First-principles data

We ran HSE on V_Si near the interface of SiO₂ on the 4H polytype of SiC, (11̄00) face (on the 4H-SiC side, 5.6 Å from interface 2, site with 4 C nearest neighbors) (remark: one site in one model; the defect moves or rebonds away from this site; this method missed its lab check) and found that its isotropic C1̄3 hyperfine coupling of the atom with the largest spin density, charge state +1 is 125.3 MHz. When the reaction CH3CH(CH2)NC(CH3)NCH(CH3)CH3* → CH3CH(CH2)NC(CH2)NCH(CH3)CH3* + H* on Ni/Si-terminated NiSi(010) (axes b < a < c) is calculated with harmonic transition-state theory on RPBE//rev-vdW-DF2 (remark: may include a sideways shift of the top layer, which this method favours), the log10(kf/s⁻¹) at 200 °C is 5.1, the log10(kf/s⁻¹) at 300 °C is 6.4 and the log10(kf/s⁻¹) at 400 °C is 7.4. We ran B3LYP-D4/C-PCM with no outer waters on the [MoO₃(C₆H₅O)(OH)]²⁻ dianion in the aqueous phase (distorted trigonal bipyramidal, singlet, ligand bound by 1 phenolic O; ligand, in any protonation state: phenolate) and found that its Mo–O(phenolic) bond length is 2.232 Å, its shortest Mo–O_oxo bond distance is 1.751 Å, its longest Mo–O(oxo) distance is 1.757 Å and its Mo–OOH distance is 1.995 Å. When inward transport of oxygen atoms at the (101̄0)-oriented ruthenium surface (initial state: most stable subsurface site down to 2.15 Å, final state: most stable site 2.15–4.3 Å deep, moving atom: the most weakly adsorbed of 10 O per cell (14.4 nm⁻²), others remain adsorbed) is calculated with BEEF-vdW + harmonic transition-state theory on rescaled rev-vdW-DF2 geometries and vibrations (remark: not checked against measurements), the log₁₀[k(200 °C)/s⁻¹] is -9.3, the log₁₀[k(300 °C)/s⁻¹] is -5.4 and the log₁₀[k(400 °C)/s⁻¹] is -2.7. When the 180° domain wall on the (101̄0) plane in wurtzite Ga₀.₈₃₃La₀.₁₆₇N (IDB*-type inversion domain wall (zigzag), one random occupation of a 216-site cell) is calculated with r2SCAN+rVV10, the cell length a (monodomain) is 3.313 Å and the unit-cell edge c of a single domain is 5.339 Å. We ran r2SCAN with half a core hole on an O atom (neighbours Ga at 1.84 Å (which has 4 O), Ga at 1.88 Å (4 O), Ga at 1.98 Å (5 O), In at 2.53 Å (6 O); 2.4 Å from the defect) at an O vacancy (charge +2; the missing O was bonded to 1 In, 2 Ga and 1 Zn; nearest metals In at 2.1 Å, Zn at 2.3 Å, Ga at 2.4 Å, Ga at 2.4 Å and In at 2.8 Å) in amorphous 1:3:2 indium-gallium-zinc oxide (broadening = 1 eV, energy calibrated to expt. ZnO peak) (remark: not checked against measurements; a learned potential made the glass) and found that its O K-edge XAS peak cross-section (1st of 3 peaks) is 1.27 Mb, its O K-edge absorption cross section at the 2nd of 3 peaks is 1.29 Mb and its O K-edge XANES peak cross-section (peak 3 of 3) is 0.81 Mb. We ran r²SCAN on a Ga atom (bonded to 4 O; 2.72 Å from the defect) at interstitial H (charge -1; as H on metal; nearest metals Ga at 1.5 Å, Ga at 2.7 Å, Ga at 2.8 Å, Ga at 2.9 Å and Ga at 3.1 Å) in amorphous In-Ga-O with In:Ga = 1:5 (remark: not checked against measurements; a learned potential made the glass; usually not the lowest form at this charge; without the cell's charged background, about 0.2 eV higher per unit of positive charge; with the core hole its sign may differ) and found that its ΔEB(Ga 1s, initial state) with respect to the pristine-film Ga average is -0.01 eV and its Ga 1s binding energy shift in the initial-state approximation, relative to the same atom without the defect is -0.01 eV. We ran r2SCAN+rVV10 on wz-AlN:Zn,Ti with 8.33% Zn and 8.33% Ti as percentages of all cation sites ((0001) film with εxx = εyy = 0% in the film plane, one Al₄₀Zn₄Ti₄N₄₈ SQS supercell, all dipoles reversed together via the layered hexagonal structure) (remark: not checked against measurements) and found that its polarisation switching barrier is 355.5 meV per formula unit, its end-point energy difference of the switching path (final minus initial) at fixed dopant arrangement is 3.8 meV per formula unit and its half the switched polarization along c is 130.6 μC/cm2.